Simulation summary

At the r2SCAN on HSE06 geometries level, a Ni substitutional on B (NiB) in c-boron nitride (defect charge -1, total spin 1, approximate point group Cs) shows a N↑ − N↓ summed over all B atoms of 0.04 electrons, a N↑ − N↓ summed over all N atoms of 0.53 electrons and a N↑ − N↓ summed over all Ni atoms of 1.43 electrons.